{"formula": "PS4Sr", "sg": "P-1", "xc": "HSE12", "theoretical Eg (direct) [eV]": 3.915, "hole eff. mass (directional harmonic avg.) [m_e]": 1.079}